First-principles data

r²SCAN+rVV10 predicts that BaZrO3 (perovskite, 8 f.u. cell, 2 Hf in place of Zr) (one quasi-random cell, stress-free, space group Cmcm) (remark: not checked against measurements; its symmetry isn't settled) has an oxygen character of the valence-band-edge states of 0.99, a fractional contribution of zirconium to the conduction band edge of 0.78, a fractional contribution of hafnium to the conduction band edge of 0.11 and a fractional contribution of barium to the conduction band edge of 0.07.
r²SCAN+rVV10 gives Ruddlesden-Popper Sr5Ti4O13 with Ti-site Sn substitution (x = 2/2 per formula unit) (lowest arrangement found, stress-free, space group Aea2) (remark: not checked against measurements; its symmetry isn't settled) an oxygen character of the valence-band-edge states of 0.98 and a fractional contribution of titanium to the conduction band edge of 0.95.
r²SCAN+rVV10 gives rutile TiO2 with 1 B for Ti and 1 interstitial H in 16 formula units (lowest arrangement found, stress-free, space group P1) (remark: not checked against measurements; the rutile cell can't hold a distortion that may lower it) an oxygen character of the valence-band-edge states of 0.97, a fractional contribution of titanium to the conduction band edge of 0.95 and a fractional contribution of oxygen to the conduction band edge of 0.05.